{"formula": "wurtzite GaN", "sg": "P63mc", "case": "Rh_i center, charge +1, spin 1, about C3v symmetry, nucleus: Ga with 4 N at 1.84 to 2.13 Å and 1 Rh at 2.30 Å, 2.3 Å from the atom with the most spin, mean of 3 alike", "xc": "DFT-HSE06", "e²qQ/h for ⁶⁹Ga [MHz]": -60.3, "asymmetry of the EFG tensor": 0.21, "site spin magnetisation (Voronoi-cell integration) [electrons]": -0.007, "l = 0 projected spin population in the atom's PAW sphere [electrons]": -0.004, "p-orbital spin population in the atom's PAW sphere [electrons]": -0.005, "d-orbital spin population in the atom's PAW sphere [electrons]": -0.001}